{"formula": "InAl4As3Sb2", "sg": "Imm2", "xc": "HSE12s", "computed min. direct gap [eV]": 1.591}
{"formula": "tetragonal CaAg₄Zn₂ intermetallic", "sg": "I4/mmm, no. 139", "case": "(101) facet, 12.5 Å film", "xc": "r2SCAN+rVV10", "work function [eV]": 4.26}
{"formula": "MgZn7Se2Te6", "sg": "P1", "case": "neutral Te interstitial, 32-atom cell", "xc": "HISS", "computed largest spacing between adjacent energy levels near the Fermi level [eV]": 2.397, "computed HOMO-LUMO gap [eV]": 2.397}
{"formula": "tetragonal gold tin phosphide AuSn₅P₄", "sg": "I4/mmm, no. 139", "xc": "SG4", "remark": "doubtful: it includes the strain energy of another functional's geometry", "enthalpy of formation [eV per atom]": -0.12}
{"formula": "trigonal CaZrTeO₆", "sg": "P312, no. 149", "case": "N_O center, 1 in 18", "xc": "vdW-DF2", "net spin magnetization integrated over the cell [μB]": 1, "maximum local spin moment [μB]": 0.548}
{"formula": "WIr₃Co₂ intermetallic", "case": "(110) thin film, about 8 Å thick (on the ordered crystal's own axes)", "xc": "BEEF-vdW", "density of states within about 0.2 eV of the Fermi energy [states/eV per atom]": 1.353, "spin polarization ratio near the Fermi energy [%]": -26.85, "maximum local spin moment [μB]": 1.782}
{"formula": "tetragonal RhAuIn₄ intermetallic", "sg": "P4/mmm, no. 123", "xc": "PBEsol+DMFT", "computed band gap [eV]": 0.00}
{"formula": "Ti3Ni", "sg": "Cmcm", "xc": "PBEsol", "computed band gap [eV]": 0.00}
{"formula": "triclinic ordered Al₀.₇₅Ga₁.₂₅NP", "sg": "P1, no. 1", "xc": "LMBJ", "orientationally averaged effective hole mass (harmonic average) [mₑ]": 0.519}
{"formula": "Ga4AlP2As3", "sg": "Imm2", "case": "neutral P-on-Ga antisite (site 4 of 4), 50-atom cell", "xc": "HSE06", "mean outward relaxation of the nearest neighbours around the defect [Å]": 0.023, "maximum displacement of a host atom from its unrelaxed position [Å]": 0.160}
{"formula": "hexagonal SrNi₂Ga₉ intermetallic", "sg": "P6/mmm, no. 191", "case": "Cd_Ga center (2-fold site), 1 in 18", "xc": "r2SCAN", "density of states within about 0.4 eV of the Fermi energy [states/eV per atom]": 0.315}
{"formula": "wurtzite CdSe", "case": "Ti_Cd center, 12.5% Ti", "xc": "AM05", "net spin magnetization integrated over the cell [μB]": 1.903, "maximum local spin moment [μB]": 1.427}
{"formula": "trigonal Nb₂CSe₂", "sg": "P3̄m1, no. 164", "xc": "LDA", "density of states within about 0.2 eV of the Fermi energy [states/eV per atom]": 0.209}
{"formula": "monoclinic calcium aluminum oxide CaAl₂O₄", "sg": "P2₁/m, no. 11", "case": "Ge_O center (site 2 of 4), 1 in 32", "xc": "HSE06", "relative change in volume per atom [%]": 5.211}
{"formula": "orthorhombic Cu₂SiSe₃", "sg": "Imm2, no. 44", "xc": "LDA", "density of states within about 0.2 eV of the Fermi energy [states/eV per atom]": 0.107}
{"formula": "orthorhombic Ti₃TaW₄ intermetallic", "sg": "Cmm2, no. 35", "xc": "PBEsol", "density of states within about 0.2 eV of the Fermi energy [states/eV per atom]": 1.173}